[PET-MAD-S 1.6 (machine-learned potential)] ordered TiAuAl1.5Ga0.5 in Fmmm, no. 69: atomic volume = 16 Å^3/atom